First-principles data

formula  symmetry  case  method  result
tetragonal Cs2IBr  P4/mmm  -  DFT-HSE06  calculated band gap 4.69 eV
monoclinic Mn2TeO6  P21/c  -  r2SCAN+U  formation energy -1.66 eV/atom
tetragonal LaCuAcO4  I4mm  -  r2SCAN+rVV10  formation energy -2.90 eV/atom
tetragonal ScMgGe  I4/mmm  -  DFT-r2SCAN  volume 19.6 Å³/atom
monoclinic CaTiF5  C2/c  -  r2SCAN+U  density 2.90 g/cm³; energy above competing phases 0 meV/atom
triclinic (C3H3N3)2(I2)  P-1  -  r2SCAN+D4  energy above competing phases 418 meV/atom
tetragonal Ba2VO4  I4/mmm  -  r2SCAN+U+rVV10  net magnetic moment 0.00 μB/atom
NbMn2As  Fm-3m  -  DFT-PBE  net magnetic moment 0.00 μB/atom
tetragonal Cr(SeO4)F  P4/n  -  r2SCAN+U  formation energy -1.56 eV/atom
rhombohedral K3Au3Bi2  R-3m  -  r2SCAN+rVV10  bulk modulus 24 GPa
monoclinic TlAuI3  C2/m  -  r2SCAN+rVV10  volume 37.6 Å³/atom
orthorhombic TmCoNi3B4  Pmm2  no spin  DFT-PBE  density 8.44 g/cm³; states at Fermi level 0.54 per eV per atom